Computed values

formula	symmetry	case	functional	result
CuAl2-type Ta2Ni	I4/mcm, no. 140	magnesium dopant on a tantalum site, 1/16 substitution	r2SCAN+rVV10	substitution energy 1.39 eV
Co2In3AgCu4	Amm2	-	PBEsol	formation energy 0.20 eV/atom
CdSbO2F	P21/m, no. 11	atomically thin sheet, layer count 2	rVV10	cleavage energy 1.09 J/m2
SrCuZnGe2	P4/nmm, no. 129	-	PBEsol	volume 18.9 Å³/atom